We ran r²SCAN on Pb2TmSbO6 (No. 15) and found that its heat of formation is -2.1 eV atom⁻¹.

We ran r²SCAN on InCrSe2 (No. 160) and found that its heat of formation is -0.6 eV atom⁻¹.

When La3CuGa (No. 11) is calculated with r²SCAN, the heat of formation is -0.3 eV atom⁻¹.

We ran r²SCAN on Rh5PtGa6 (Immm) and found that its heat of formation is -0.7 eV atom⁻¹.

When Rb2KMg2H7 (No. 139) is calculated with r²SCAN, the heat of formation is -0.3 eV atom⁻¹.

We ran r²SCAN on NbNi7Pt4 (P-1) and found that its heat of formation is -0.2 eV atom⁻¹.

We ran r2SCAN+rVV10 on C16H12O10 (No. 2) and found that its heat of formation is -0.6 eV atom⁻¹.

Measurements on CuSO4 (Pnma) find a formation enthalpy of -770.37 kJ/mol (single crystal, 298 K, anhydrous). We ran r2SCAN+U on copper sulfate (No. 2) and found that its heat of formation is -1.3 eV atom⁻¹.

We ran r²SCAN on LaAs5 (No. 11) and found that its heat of formation is -0.6 eV atom⁻¹.

When KPuF4 (P4/mmm) is calculated with r²SCAN, the heat of formation is -3.8 eV atom⁻¹.

When C16H24B2P2 (No. 2) is calculated with r2SCAN+rVV10, the heat of formation is -0.1 eV atom⁻¹.

When Rb3PbIn3O8 (No. 166) is calculated with r²SCAN, the heat of formation is -1.6 eV atom⁻¹.